First-principles data

## BiCu₈In₇Se₈S₈ (C2)
r²SCANh results
calculated band gap: 1.02 eV